PET-OMat-S (machine-learned potential) gives orthorhombic Ba4SSe4Sr [Immm] a cell volume per atom of 35 Å³/atom.
PET-OMat-S (machine-learned potential) predicts that monoclinic Mo2ReTe6 [C2/m] (remark: doubtful: it includes the strain energy of another functional's geometry) has an E_f of -0.1 eV per atom.
PET-MAD-S 1.6 (machine-learned potential) predicts that monoclinic HgLi2SSe3Si [Cm] has a cell volume per atom of 23 Å³/atom.
PET-OMat-S (machine-learned potential) predicts that tetragonal Cu4FeNi4 [I4/mmm] (remark: without LO-TO splitting) has a maximum zone-center phonon frequency (no LO-TO splitting) of 251 cm^-1.